Simulation summary

At the r²SCAN level, WAlO4 [Cmmm] (remark: without LO-TO splitting) shows a highest zone-center phonon of 890 cm-1. According to GGA-PBEsol, tetragonal SrRuO3 [I4/mcm, tetragonal] (remark: without LO-TO splitting) has a highest zone-center phonon of 670 cm-1. According to r²SCAN, C1 Zr2 [R-3m, rhombohedral] (remark: without LO-TO splitting) has a highest zone-center phonon of 561 cm-1. According to rVV10, Ga4TeSeS2 [Cm] (+2% biaxial strain in the (100) plane) (remark: without LO-TO splitting) has a highest zone-center phonon of 303 cm-1. According to r²SCAN, Heusler Co2FeSn [Fm-3m, cubic] (remark: without LO-TO splitting) has a highest zone-center phonon of 233 cm-1. At the MACE-MPA-0 (machine-learned potential) level, Cd3 Mg3 S4 Se2 [P3m1, trigonal] (remark: without LO-TO splitting) shows a highest zone-center phonon of 347 cm-1. According to MACE-MPA-0 (machine-learned potential), Cs1 K1 Li2 Se2 [P4mm, tetragonal] (remark: without LO-TO splitting) has a highest zone-center phonon of 359 cm-1. At the GGA-PBEsol level, P2 Sc1 Ta1 Ti2 [I4mm, tetragonal] (remark: without LO-TO splitting) shows a highest zone-center phonon of 409 cm-1. At the r²SCAN level, MgCdTe2 [P-4m2] (at 1.5 GPa) (remark: without LO-TO splitting) shows a highest zone-center phonon of 268 cm-1. At the SevenNet-0 (machine-learned potential) level, N3 Ti2 Y1 [I4/mmm, tetragonal] (remark: without LO-TO splitting) shows a highest zone-center phonon of 527 cm-1. At the r²SCAN level, As1 Ga1 In1 Sb1 [Pmm2, orthorhombic] (-4.5% [100] uniaxial strain, lateral dimensions fixed) (remark: without LO-TO splitting) shows a highest zone-center phonon of 250 cm-1. According to GGA-PBEsol, Ga5AlN2As4 [P3m1] (remark: without LO-TO splitting) has a highest zone-center phonon of 609 cm-1.